Calculated properties

1. Zn atom inserted into amorphous AlN, Fermi level at mid-gap: r²SCAN (remark: not checked against measurements; a learned potential made the glass; no lower charge was tried) most stable charge state 0.00 e
2. HfN (space group Fm-3m), O trapped at a vacancy of N: r²SCAN (remark: not checked against measurements) log10 of the vacancy concentration per host atom required to trap 50% of the O at 100 °C -47.3, log10 of the vacancy concentration per host atom required to trap 50% of the O at 400 °C -26.6, log10 of the vacancy concentration per host atom required to trap 50% of the O at 800 °C -17.0
3. the aqueous equilibrium [Co(H2O)6]²⁺ + C6H5N3 ⇌ [Co(C6H5N3)(H2O)5]²⁺ + H2O, ligand, in any protonation state: benzotriazole: ωB97M-V/SMD//B3LYP-D4 with 12 explicit outer waters (remark: this method missed its lab check; the method's mean absolute error on like measurements is 1.8 log units) log K for binding at 25 °C 1.1, Δ_rG⦵(25 °C) -6.1 kJ mol⁻¹
4. gas-phase dissociation FSO3H⁻ (in loosely held pieces) → HOSFO⁻ (as loosely held pieces) + O, parent molecule: fluorosulfonic acid: ωB97M-V//ωB97X-D3(BJ) (remark: not checked against measurements) 0 K dissociation energy 4.30 eV
5. gas-phase dissociative electron attachment e⁻ + ZnF(acac) → ZnF + acac⁻, acac: acetylacetonato: r2SCAN-D4//ωB97X-D3(BJ) (remark: not checked against measurements) thermodynamic energy threshold E_thr at 0 K 1.29 eV
6. surface reaction N(CH3)2(ads) + N2H4(ads) → HN(CH3)2(ads) + NH2NH(ads) on Mo(321): r2SCAN+rVV10//rev-vdW-DF2 (remark: the same calculation in rev-vdW-DF2 missed its lab check; a much lower path may exist) E_a relative to separately adsorbed reactants 1.26 eV
7. thermal ALD of RuAl on Al-terminated RuAl(100) from RuCp2, then Al(CH3)3, doses: 10 Pa for 2 s then 100 Pa for 10 s, with 5 s purges: a mean-field microkinetic model on RPBE//rev-vdW-DF2 (worse than guessing on published processes) (remark: this model missed its lab check; the model has no sink for the precursor's carbon, so any that stays limits growth; no growth of RuAl; that may be false, as this functional puts deposition too far uphill; the co-reactant alone keeps depositing its own metal; not yet steady) net number of Al atoms deposited per unit area per cycle at 400 °C 0.12 atoms/nm², net number of Ru atoms deposited per unit area per cycle at 400 °C 0.00 atoms/nm²
8. isolated neutral Ar–Cs diatomic system, lowest electronic state found, spin-unrestricted: scalar-relativistic r2SCAN net number of unpaired spins at a separation of 3.5 Å 1, net number of unpaired spins at a separation of 3.75 Å 1
9. free-standing Al2O3(100) (θ parent phase, C2/m, thickness of 6 cation layers), indexed on a 11.8 × 2.9 × 5.6 Å cell, 2×1 cell, with 1 × (O added as a peroxide) on each face per 33 Å² cell: r2SCAN+rVV10 (remark: not checked against measurements) E_surf (mean of both faces, relative to the crystal and free O2 at 0 K) 1.49 J/m², formation energy from bulk corundum (α, R-3c) and free O2 molecules at 0 K 329.2 meV per cation, energy of the crystal that it was cut from relative to the bulk α (corundum, R-3c) phase 76.9 meV per cation, chemisorption energy per O from O2 as a peroxo species on the bare film (negative when favoured) 0.998 eV, abs. face-to-face vacuum-level offset 0.00 eV, ionization potential change ΔI compared with the bare slab (bulk valence band top to vacuum level, both faces averaged) 0.35 eV
10. a-HfO2 (6.7 OH/nm²), reaction O-H* + Ru(PhEt)(Et-chd) → O-Ru(Et-chd)(PhEt·H)* (Ru(PhEt)(Et-chd) = (1-ethyl-1,4-cyclohexadiene)(ethylbenzene)ruthenium), 1.19 nm² cell: ωB97M-V//r2SCAN+rVV10 (remark: r2SCAN+rVV10 missed its lab check on barriers; a lower path may exist; crowded by its periodic images; one patch of a glass that a learned potential made) energy barrier with respect to the adsorbed state 2.39 eV, apparent barrier (transition state vs. separated reactants) 0.85 eV
11. the gas-phase protolysis GeCl4 + HCOOH → GeCl3OCHO + HCl: r2SCAN-D4//ωB97X-D3(BJ) (remark: the same calculation in ωB97M-V missed its lab check on activation energies) ΔH‡(298 K) relative to separated reactants on the singlet surface 56.4 kJ mol⁻¹
12. AlRe2 (space group I4/mmm), O in an interstitial position: LAK + defect scattering theory (remark: not checked against measurements) Δρ_0,avg/c in the dilute limit 17.3 μΩ cm per at.%
13. gas-phase fragmentation of the SnF(OH)2⁻ anion to SnF(OH)⁻ and neutral OH: ωB97M-V//ωB97X-D3(BJ) (remark: not checked against measurements) 0 K dissociation energy 4.23 eV
14. bare Ru(0001), (2,4-dimethylpentadienyl)(ethylcyclopentadienyl)ruthenium adsorbed on a full inhibitor layer of (dimethylamino)trimethylsilane (bound by SiMe3(NMe2) → SiC5H14N* + ½ H2; 1.9 per nm²), less one molecule per cell,, 1.57 nm² cell, gas at 10 Pa: transition-state theory on r2SCAN+rVV10 (remark: not checked against measurements; with estimated vibrations) log10 of the equilibrium site occupancy (fraction of sites) by the intact molecule at 250 °C, neglecting reactions -2.0
15. Heusler AlNbRu2, r2SCAN structure: r2SCAN + Boltzmann transport with a constant mean free path (remark: this method missed its lab check; its Fermi surface is small, so slight doping could change this greatly; it has a gap, or nearly one, in some functional, so may be no metal; the bands' parts of the mean Hall coefficient nearly cancel, so unequal scattering could change even its sign) low-field ordinary Hall constant at 295 K (positive if hole-like) -18.4 ×10⁻¹⁰ m³/C
16. gas-phase reaction between SiHCl3 and atomic H yielding SiCl3 and H2 by abstraction: transition-state theory with Eckart tunneling on r2SCAN-D4//ωB97X-D3(BJ) log10 of the high-pressure-limit rate constant (cm³ molecule⁻¹ s⁻¹) at 100 °C -9.3, log10 of the high-pressure-limit rate constant (cm³ molecule⁻¹ s⁻¹) at 200 °C -9.5, log10 of the high-pressure-limit rate constant (cm³ molecule⁻¹ s⁻¹) at 300 °C -9.6, log10 of the high-pressure-limit rate constant (cm³ molecule⁻¹ s⁻¹) at 400 °C -9.6
17. perovskite SrTiO3 with 1 Mg for Ti and 2 Nb for Ti in 4 formula units, lowest arrangement found, stress-free, space group P1, pseudocubic axes a ≤ b ≤ c, single domain at 0 K and fixed strain: r2SCAN+rVV10 with PBEsol's Born charges and ε∞ (remark: this method missed its lab check; a very soft mode makes the permittivity uncertain along one axis; functionals disagree on how polar it is; the cell is polar, so this may be a frozen ferroelectric's response; omits the quantum motion that keeps real SrTiO3 non-polar) min. principal dielectric constant (static) 69.6, intermediate principal component of the diagonalized static dielectric tensor 89.2, static relative permittivity ε_r (maximum principal value) 266
18. Si2N2O in the amorphous state, reaction Si-N + H2O → Si-OH + H-N of one molecule with one Si-N bond, at one 1.75 Å bond picked as typical, with the attacked Si bonded to 4 N, and the leaving N to 3 Si at angles of 90° and 151° to the bond: PBE0-D3(BJ) on r2SCAN+rVV10 geometries (remark: the same calculation in r2SCAN+rVV10 missed its lab check on reaction energies; a learned potential made the glass) reaction energy relative to the gas-phase molecule and the pristine glass (negative = exothermic) 0.75 eV
19. a-InGaZnO4 (cooling rate 270 K/ps), O atom (bonded to 1 In, 1 Ga and 1 Zn; 3.56 Å from the defect) at an O vacancy (charge 0; the missing O was bonded to 2 In, 1 Ga and 1 Zn; nearest metals Ga at 1.5 Å, Zn at 2.2 Å, In at 2.3 Å, In at 2.8 Å and Ga at 3.3 Å): r²SCAN (remark: not checked against measurements; a learned potential made the glass; with the core hole its sign may differ) initial-state O 1s core-level binding energy shift relative to the O average in the defect-free film 0.09 eV, initial-state O 1s core-level binding energy shift relative to the same atom in the defect-free structure 0.08 eV
20. Re2SbO6 (space group C2/c), r2SCAN structure, axes b < c < a: HSE06 + Boltzmann transport with a constant mean free path (remark: the same calculation in r2SCAN missed its lab check; so anisotropic that a polycrystal's value can lie far from the mean; numerically unsure, as it hardly conducts in one direction) single-band carrier concentration at 295 K from the absolute value of the mean R_H 1.20 ×10²² cm⁻³
21. NiSi (space group Pnma), randomly placed Ni atoms on Si sites, 12.0 per 100 lattice sites, or 24% of the Si sites, atoms at rest, averaged over directions: LDA + Kubo-Greenwood on PBEsol geometries (remark: not checked against measurements; the lattice partly rebuilt itself on relaxing; a cell changed shape, which a film might not allow) ρ_0 82.4 micro-ohm cm, residual electrical resistivity normalized by defect concentration 6.9 μΩ cm per % of sites
22. α-ZrSb2, r2SCAN structure, axes c < a < b: LAK average Fermi velocity 4.22 ×10⁵ m/s
23. gas-phase reaction Hf(CH3)2Cp2 + C6H5OH → Hf(OC6H5)(CH3)Cp2 + CH4, second reactant: a molecular model of a phenolic hydroxyl; surface modeled: an oxidised carbon mask, or a resist: transition-state theory with Eckart tunneling on ωB97M-V//ωB97X-D3(BJ) (remark: not checked against measurements) log₁₀ reaction probability per collision (100 °C, high-pressure limit) -10.8, log₁₀ reaction probability per collision (200 °C, high-pressure limit) -10.2, log₁₀ reaction probability per collision (300 °C, high-pressure limit) -9.8, log₁₀ reaction probability per collision (400 °C, high-pressure limit) -9.6
24. Cu (space group Fm-3m), under a constant hydrostatic pressure of 4 GPa, in tension along [111], other stresses relaxed, stress and strain counted from the hydrostatic state: r²SCAN (remark: not checked against measurements; in r2SCAN an instability sets in before the peak) theoretical tensile strength, taken at the first true-stress peak 27.7 GPa, engineering tensile strain at peak stress 22.5 %
25. Mg and Ti co-doped wurtzite AlN (8.33% and 8.33% of cation sites, respectively), (0001) film at -3% biaxial strain, one quasi-random Al40Mg4Ti4N48 cell: GGA-PBEsol (remark: not checked against measurements) static dielectric constant in the c-plane, strain-clamped 8.75, low-frequency dielectric constant for E ∥ c, clamped cell 10.76
26. (111)-oriented silicon passivated with one hydrogen atom on each topmost atom, ordered monolayer of the alkyne C20H38 (Si-H* + R-C≡CH → Si-CH=CHR*, R = octadecyl), 3.13 molecules per nm², 2 per cell: BEEF-vdW on rev-vdW-DF2 geometries (remark: this kind of calculation missed its lab check; such changes were mostly too negative) surface-dipole contribution to the work function change on coating (vacuum-level step, no band bending) -0.86 eV
27. bare anatase TiO2(001): PBEsol ΔSCF on r2SCAN+rVV10 geometries (remark: the real surface's full reconstruction is left out; the substrate's Ti line converged slowly; its calibration, in a metal, may not carry over) bulk-like Ti 2p3/2 binding energy at about 4 Å depth (vacuum-level reference, calibrated using one measured line) 462.51 eV
28. reaction of SiF3–OSi(OSiH3)3 (model compound for SiO2) with HF and the H3O⁺ ion that cleaves the Si–O linkage in water, 3 further explicit waters, etchant at 1 mol/L, its parts already together, associative path: r2SCAN-D4/SMD//B3LYP-D4 (remark: this method missed its lab check; the change with temperature is unreliable) log10 of the reaction rate per bond in 1/s from the Eyring equation at 80 °C with the preassociated etchant complex at 1 M 3.7
29. (101) surface of α-cristobalite SiO2 at a coverage of 4.9 NH2 nm⁻², reaction N-H* + SiCl4 → N-SiCl3* + HCl (first ligand exchange), 1.63 nm² cell: transition-state theory on r2SCAN+rVV10 (remark: this method missed its lab check on barriers; the surface is metastable, as it has a lower form) base-10 logarithm of the forward reaction rate (s⁻¹ per vacant site) for the gaseous reactant at 1 Torr and 100 °C 1.9, base-10 logarithm of the forward reaction rate (s⁻¹ per vacant site) for the gaseous reactant at 1 Torr and 200 °C 1.6, base-10 logarithm of the forward reaction rate (s⁻¹ per vacant site) for the gaseous reactant at 1 Torr and 300 °C 1.5, base-10 logarithm of the forward reaction rate (s⁻¹ per vacant site) for the gaseous reactant at 1 Torr and 400 °C 1.4, base-10 log of the elementary-step rate constant, in s⁻¹, from the adsorbed initial state at 100 °C 9.6, base-10 log of the elementary-step rate constant, in s⁻¹, from the adsorbed initial state at 200 °C 10.3
30. gaseous AlCl2(NHtBu), name: (tert-butylamido)dichloroaluminium: ωB97M-V//ωB97X-D3(BJ) VIE 9.23 eV
31. the gas-phase dissociative ionization e⁻ + Al(Me-amd) → Al⁺ + Me-amd + 2 e⁻, Me-amd: N,N'-dimethylacetamidinato: r2SCAN-D4//ωB97X-D3(BJ) (remark: not checked against measurements) thermodynamic energy threshold E_thr at 0 K 10.33 eV
32. RuSb (space group Pnma): RPBE (remark: not checked against measurements) λ_ep 0.738, transport electron-phonon coupling constant λ_tr along a 0.962, λ_tr (∥ b) 0.728, transport electron-phonon coupling constant λ_tr along c 0.917, logarithmic average phonon frequency ω_log 11.2 meV